1. AlB2-type NbB₂ (space group P6/mmm, #191), Mo-for-Nb substitution, 1 in 8: vdW-DF-C09 (remark: doubtful: it includes the strain energy of another functional's geometry) ΔE_sub 1.37 eV
2. ordered W₀.₅Mo₀.₅ (space group Pmm2, #25), Zr-for-W substitution (site 3 of 4), 1 in 16: DFT-PBEsol ΔE_sub -0.24 eV